Simulation summary

| formula | symmetry | theory | average electron effective mass [m0] |
|---|---|---|---|
| Ca2MnSe3 | Cmcm | r2SCAN+rVV10 | 0.65 |
| K3AsS3 | P213 | r2SCAN+rVV10 | 14.00 |